EAM (force field) gives tetragonal Ti2WNi (#123) a lowest optical phonon at the zone centre (negative if imaginary) of 137.4 cm⁻¹.